{"compound": "SrZnOSe", "space_group": "P6_3mc", "system": "temperature: 600, carriers: holes, doping: 19", "method": "DFT (r2SCAN)", "AMSET peak σS² along the most favorable axis divided by σS² along the least favorable axis at equal p-type doping and 600 K": 4.9, "p-type zT_max at 600 K for an assumed κ_lat": 0.15, "valence-band deformation potential [eV]": 2.6, "ion-clamped dielectric constant passed to AMSET": 4.8}
{"compound": "Tl2P2S6", "space_group": "Immm", "system": "temperature: 600, carriers: holes, doping: 19", "method": "DFT (r2SCAN)", "AMSET peak σS² along the most favorable axis divided by σS² along the least favorable axis at equal p-type doping and 600 K": 11.4, "p-type zT_max at 600 K for an assumed κ_lat": 0.17, "valence-band deformation potential [eV]": 1.2, "ion-clamped dielectric constant passed to AMSET": 5.8}
{"compound": "α-CsSb", "space_group": "P212121", "system": "temperature: 600, carriers: holes, doping: 19", "method": "DFT (r2SCAN)", "AMSET peak σS² along the most favorable axis divided by σS² along the least favorable axis at equal p-type doping and 600 K": 14.9, "p-type zT_max at 600 K for an assumed κ_lat": 0.25, "valence-band deformation potential [eV]": 0.9, "ion-clamped dielectric constant passed to AMSET": 6.8, "static dielectric constant used in AMSET": 10.4, "effective POP energy [meV]": 8}
{"compound": "CuAlSeS", "space_group": "I2_12_12_1", "system": "temperature: 600, carriers: holes, doping: 19", "method": "DFT (r2SCAN)", "AMSET peak σS² along the most favorable axis divided by σS² along the least favorable axis at equal p-type doping and 600 K": 1.5, "p-type zT_max at 600 K for an assumed κ_lat": 0.52, "valence-band deformation potential [eV]": 0.6, "ion-clamped dielectric constant passed to AMSET": 6.5, "static dielectric constant used in AMSET": 8.4, "effective POP energy [meV]": 46}